Calculations on Ca4PNSe (Cmcm) with r2SCAN meta-GGA yield a c-axis hole effective mass of 0.44 mₑ, an effective mass of holes in the a direction of 0.47 mₑ and an effective mass of holes in the b direction of 1.1 mₑ.
Calculations on CaPuTiO6 (P-31c) with r2SCAN meta-GGA yield a mh* (ab plane) of 13 mₑ and a c-axis hole effective mass of 44 mₑ.
With r²SCAN+U, we obtain for KNi2O4 (P-1) a valence-band hole effective mass at an angle of 4° to a of 2.2 mₑ and a mh* (9° from b) of 11 mₑ.
With r2SCAN meta-GGA, we obtain for CsLuMo2O8 (P-3m1) a mh* (ab plane) of 18 mₑ and a c-axis hole effective mass of 5.2 mₑ.
With r2SCAN meta-GGA, we obtain for α-Cu7PSe6 an effective mass of holes in the b direction of 2.1 mₑ, a c-axis hole effective mass of 2.5 mₑ and an effective mass of holes in the a direction of 2.9 mₑ.
Calculations on lutetium oxybromide (R-3m) with r²SCAN+rVV10 yield a mh* (ab plane) of 1.2 mₑ and a c-axis hole effective mass of 7.1 mₑ.
With r²SCAN+rVV10, we obtain for SnH2I2 (C2/m) an effective mass of holes in the b direction of 0.54 mₑ, a hole effective mass mh* at 7° to the [10−1] axis of 0.62 mₑ and a hole effective mass mh* at 7° to the [101] axis of 1.7 mₑ.
With r2SCAN meta-GGA, we obtain for apatite-type barium chloroarsenate a mh* (ab plane) of 35 mₑ and a c-axis hole effective mass of 4.2 mₑ.
Calculations on Li7CoN4 (P42/nmc) with r2SCAN meta-GGA yield a mh* (ab plane) of 0.91 mₑ and a c-axis hole effective mass of 5.9 mₑ.
With r²SCAN+U, we obtain for Ca2NiPaO6 (C2/m) a hole effective mass at 10° from the normal to the bc plane of 0.87 mₑ, an effective mass of holes in the b direction of 4.3 mₑ and an effective mass of holes at 10° to the c-axis of 6.9 mₑ.
Calculations on Rb2NaYBr6 (P2_1/c) with r²SCAN+rVV10 yield an effective hole mass along the ab-plane normal of 5.3 mₑ, an effective mass of holes in the a direction of 7.2 mₑ and an effective mass of holes in the b direction of 9.0 mₑ.
With r2SCAN meta-GGA, we obtain for AlRuF6 (R-3) a mh* (ab plane) of 27 mₑ and a c-axis hole effective mass of 31 mₑ.
With r²SCAN+rVV10, we obtain for NbPOCl8 (Pnma) an effective mass of holes in the b direction of 5.2 mₑ.
Calculations on cesium hexafluoroantimonate (R-3m) with r2SCAN meta-GGA yield a mh* (ab plane) of 5.1 mₑ and a c-axis hole effective mass of 12 mₑ.
Calculations on YBiTe3 (P2_1/m) with r²SCAN+rVV10 yield a hole effective mass mh* at 17° from the (001) normal of 0.59 mₑ, an effective mass of holes in the b direction of 0.80 mₑ and a valence-band hole effective mass at an angle of 17° to a of 1.1 mₑ.
With r²SCAN+rVV10, we obtain for Pt(IO3)4 (P-1) a hole effective mass at 20° from the normal to the bc plane of 3.6 mₑ, an effective mass of holes at 20° to the c-axis of 6.7 mₑ and an effective hole mass at 4 degrees from the direction perpendicular to the a–c plane of 21 mₑ.